With r²SCAN, we obtain for Mo3Si in No. 223 (Cr3Si-type, (001)[010] shear, other stress components relaxed) (remark: past the first instability in r2SCAN) a minimum phonon frequency over q-points commensurate with a small supercell at a shear strain of 31.5% (excluding acoustic modes at Γ, imaginary given as negative) of -1.42 THz.
With r²SCAN, we obtain for AlAs in No. 216 (under uniaxial compression along [100], all other stress components relaxed) a lowest normal-mode frequency of a small supercell at 24% compression strain (center-of-mass translations omitted, negative for an unstable mode) of 2.21 THz.
Calculations on MoP in No. 187 (WC-type, (0001)[2-1-10] shear, other stress components relaxed) with r²SCAN yield a minimum phonon frequency over q-points commensurate with a small supercell at a shear strain of 14% (excluding acoustic modes at Γ, imaginary given as negative) of 3.70 THz and a minimum phonon frequency over q-points commensurate with a small supercell at a shear strain of 21% (excluding acoustic modes at Γ, imaginary given as negative) of 1.93 THz.
Calculations on NbAl3 in No. 139 (D022 lattice held at a constant hydrostatic tension of 2 GPa and strained in tension along [100], other stresses relaxed, stress and strain counted from the hydrostatically loaded state) with r²SCAN yield a minimum phonon frequency over q-points commensurate with a small supercell at a tensile strain of 10% (excluding acoustic modes at Γ, imaginary given as negative) of 2.92 THz and a minimum phonon frequency over q-points commensurate with a small supercell at a tensile strain of 12.5% (excluding acoustic modes at Γ, imaginary given as negative) of 2.27 THz.